HSE06 predicts that the (010) surface of InAl2As3 (Cc) (ending in InAlAs2 over As, from the bulk band edges) has an electron affinity of 3.58 eV.
r²SCAN predicts that orthorhombic Ba<sub>2</sub>SrO<sub>3</sub>(001) (Immm) (a half layer of SrO termination above O, from the bulk band edges) has an electron affinity of 0.90 eV.
r2SCAN+U gives triclinic Y<sub>2</sub>V<sub>2</sub>O<sub>7</sub>(01-1) (P-1) (O termination above 2 V, from the bulk band edges) an electron affinity of 4.66 eV.
HSE06 gives triclinic Ca<sub>5</sub>Ge<sub>3</sub>O<sub>11</sub>(010) (P-1) (2 O (out of GeO<sub>2</sub>) termination above Ca, Ge (out of GeO<sub>2</sub>) and O, from the bulk band edges) an electron affinity of 1.47 eV.
r²SCAN predicts that orthorhombic SrCaSi(101) (Pnma) (SrSi termination above Sr, from the bulk band edges) has an electron affinity of 2.26 eV.
HSE06 gives monoclinic CuAlTeS(11-1) (Cc) (Te termination above Al, Te and Al, from the bulk band edges) an electron affinity of 3.32 eV.
HSE06 gives the (001) surface of Cu4HfTe4 (I-42m) (ending in Cu over 2 Te, from the bulk band edges) an electron affinity of 2.52 eV.
HSE06 gives orthorhombic MgZr<sub>2</sub>O<sub>5</sub>(110) (Cmcm) (2 O termination above O, from the bulk band edges) an electron affinity of 1.76 eV.
HSE06 gives orthorhombic Cu<sub>2</sub>V<sub>2</sub>O<sub>7</sub>(010) (Fdd2) (O termination above CuO, from the bulk band edges) an electron affinity of 4.52 eV.
r2SCAN+U gives the (110) surface of CrSnGeO6 (P42nm) (ending in 2 O over O, from the bulk band edges) an electron affinity of 6.56 eV.
HSE06 predicts that monoclinic Ca<sub>2</sub>ZrTiN<sub>4</sub>(111) (P2/m) (2 N termination above Ca<sub>2</sub>ZrTi, from the bulk band edges) has an electron affinity of 2.56 eV.
HSE06 predicts that orthorhombic Ca<sub>4</sub>PNSe(001) (Cmcm) (a half layer of Ca termination above Ca<sub>2</sub>PNSe, from the bulk band edges) has an electron affinity of 0.61 eV.
r²SCAN gives the (0001) surface of SrSnTeO6 (P312) (ending in half a plane of Sr over 3 O, from the bulk band edges) an electron affinity of 1.66 eV.
HSE06 gives cubic Mg<sub>6</sub>MnS<sub>8</sub>(100) (Fm-3m) (Mg<sub>2</sub>MnS<sub>4</sub> termination above S, from the bulk band edges) an electron affinity of 4.91 eV.
HSE06 gives rhombohedral CuFeO<sub>3</sub>(10-11) (R-3) (O termination above Cu, O and Fe, from the bulk band edges) an electron affinity of 5.50 eV.
HSE06 gives triclinic AgScCr<sub>2</sub>O<sub>8</sub>·2H<sub>2</sub>O(010) (P-1) (H termination above a half layer of O<sub>2</sub>H<sub>2</sub> and O, from the bulk band edges) an electron affinity of 4.21 eV.
HSE06 gives the (001) surface of In2AsP (I-42d) (ending in half a plane of In over AsP, from the bulk band edges) an electron affinity of 4.07 eV.
HSE06 predicts that orthorhombic CuCrHfS<sub>4</sub>(110) (Imma) (a half layer of Cu termination above S, from the bulk band edges) has an electron affinity of 4.78 eV.
HSE06 gives monoclinic CsNH<sub>2</sub>SO<sub>3</sub>(100) (P2<sub>1</sub>/c) (O termination above Cs, from the bulk band edges) an electron affinity of 0.29 eV.
r²SCAN predicts that monoclinic ZrF<sub>4</sub>(001) (P2<sub>1</sub>/c) (F termination above F and Zr, from the bulk band edges) has an electron affinity of 5.27 eV.
r²SCAN gives orthorhombic Y<sub>2</sub>ZnS<sub>4</sub>(110) (Pnma) (2 S termination above ZnS<sub>2</sub>, from the bulk band edges) an electron affinity of 3.89 eV.
r²SCAN gives orthorhombic BaCaGa<sub>4</sub>O<sub>8</sub>(110) (Imm2) (a half layer of Ba termination above GaO, from the bulk band edges) an electron affinity of 2.84 eV.
r²SCAN gives monoclinic ZnWO<sub>4</sub>(011) (P2/c) (O termination above Zn, from the bulk band edges) an electron affinity of 3.71 eV.
HSE06 predicts that orthorhombic Ba<sub>2</sub>In<sub>2</sub>O<sub>5</sub>(100) (Pmm2) (Ba<sub>2</sub>O<sub>2</sub> termination above In<sub>2</sub>O<sub>3</sub>, from the bulk band edges) has an electron affinity of 1.38 eV.
HSE06 predicts that monoclinic Ag<sub>2</sub>CdSiTe<sub>2</sub>Se<sub>2</sub>(001) (C2) (a half layer of Cd termination above Te, from the bulk band edges) has an electron affinity of 4.36 eV.
HSE06 predicts that monoclinic NaLaNiWO<sub>6</sub>(001) (P2<sub>1</sub>/m) (a half layer of Na<sub>2</sub>O<sub>2</sub> termination above WO<sub>2</sub>, from the bulk band edges) has an electron affinity of 1.67 eV.
r²SCAN gives the (10-11) surface of Ba3SrIrO6 (R-3c) (ending in Ba over O, from the bulk band edges) an electron affinity of 2.74 eV.
HSE06 gives ABW-type LiZnPO<sub>4</sub>·H<sub>2</sub>O(010) (LiO<sub>2</sub>H termination above Zn, from the bulk band edges) an electron affinity of 2.14 eV.
r²SCAN predicts that monoclinic Cu<sub>2</sub>ZnGeTeS<sub>3</sub>(20-1) (Cm) (Cu<sub>2</sub>TeS termination above Zn, from the bulk band edges) has an electron affinity of 4.75 eV.
HSE06 predicts that tetragonal Sc<sub>2</sub>MoO<sub>6</sub>(110) (P4<sub>2</sub>/mnm) (O termination above 2 O, from the bulk band edges) has an electron affinity of 5.08 eV.
HSE06 predicts that the (001) surface of Ba2VN3 (Cmce) (ending in N over Ba, from the bulk band edges) has an electron affinity of 1.54 eV.
HSE06 predicts that rhombohedral Cu<sub>3</sub>VTe<sub>3</sub>Se(11-20) (R3m) (a half layer of Cu<sub>2</sub>Te<sub>2</sub> termination above CuVTeSe, from the bulk band edges) has an electron affinity of 3.55 eV.